First-principles data

Task: estimate the BEEF-vdW on rev-vdW-DF2 geometries result for an ordered monolayer of the phosphonic acid C8H19O3P (R-PO(OH)2 → RPO3H* + H*, R = octyl, H* on a surface anion) on bare rutile SnO2(110) (molecular coverage 4.66 nm⁻², 2 per periodic cell) (remark: not checked against measurements; sensitive to the slab's thickness; not every molecule is bonded to the surface; a proton has passed between the heads, so the equation gives their average form).
Answer: reaction energy per molecule (from the uncoated surface and the gas, negative if favourable) -2.56 eV

Q: What does RPBE//r²SCAN+rVV10 give for the reaction SnI* + F* + HI(g) → SnI2* + HF(g) at a top Sn atom (originally bonded to 6 F) on (001) SnF4 (1.65 nm^2 surface supercell) (remark: not checked against measurements; a state may be metastable)?
A: The reaction energy of the ligand's uptake is 0.59 eV.